First-principles data

formula, space group, case, functional, remark, result
substitutional Pt at a site 2.3 Å below the Ru(10-11) surface, -, -, rev-vdW-DF2, -, Pt height above the topmost atoms of the clean surface -2.30 Å; Pt displacement from the ideal lattice site 0.02 Å; distance from the platinum atom to its nearest ruthenium neighbor 2.60 Å; AIM atomic charge q_Pt -0.43 e; maximum host-atom displacement Δr_max 0.04 Å
Ti, P63/mmc, "suspended (0001)-oriented film, 2.32 nm in thickness,, 10-layer slab at 300 K, current in the [11-20] direction", RPBE on rescaled r2SCAN geometries, not checked against measurements; functionals differ widely on its moments, ballistic Landauer conductance per width 18.3 G₀/nm; Sharvin conductance per unit cross section GSh/A 0.606 ×10¹⁵ S/m²; ballistic conductance per unit area relative to bulk 0.978; electrical conductivity normalized to the bulk value for the same constant relaxation time 0.847; majority-spin fraction of the ballistic conductance 51 %
MoO2F2* → MoO2F* + F* on Mo(110) precovered with 10.7 NH/nm², -, in-plane cell area 1.12 nm², rev-vdW-DF2, "the barrier may be too high, as the path starts above the reactants' lowest state; the layer rearranges into a higher form than its reference, and a lower one may exist", "molybdenum-fluorine distance in the activated complex (bond being broken) 2.44 Å; magnitude of the imaginary vibrational wavenumber at the saddle point, slab kept rigid 106 1/cm; net charge on the adsorbate at the saddle point (Bader partitioning) -1.71 e; ZPVE correction to the forward barrier height -0.01 eV"
a-InGaZnO4 at a low density of 5.24 g/cm³, -, "O atom (neighbours Ga at 1.84 Å (which has 4 O), Zn at 1.99 Å (4 O), In at 2.11 Å (5 O), In at 2.61 Å (4 O); 3.28 Å from the defect) at an O vacancy with one H 2.6 Å away (charge -1; as H on metal; the missing O was bonded to 2 In and 2 Zn; the metals nearest to the vacant site are In at 1.6 Å, In at 2.0 Å, Zn at 2.2 Å, Zn at 2.3 Å and Ga at 3.4 Å)", r2SCAN, "such values missed their lab check; a learned potential made the glass; metals trap two of the electrons, and in HSE06 such forms are almost never as stable as charge +1", ¹⁷O C_Q -3.20 MHz; asymmetry parameter η of the electric field gradient tensor 0.63